Computed values

Crystal; Space group; Functional; Computed smallest direct gap [eV]
Ge2SSnTe2; Cm; LDA; 0.597